DFT results

With HSE12s, we obtain for PbRe2O6 [P-31m] a net magnetic moment of 0.44 μB/atom.